DFT results

* amorphous In-Ga-Zn oxide (In:Ga:Zn = 5:1:6), O atom (bonded to 1 In, 1 Ga and 1 Zn at 1.80 to 2.07 Å), defect-free, quenched sample 7: r2SCAN (remark: such values missed their lab check; a learned potential made the glass) nuclear quadrupole coupling constant C_Q of ¹⁷O 4.95 MHz, quadrupole asymmetry parameter η 0.66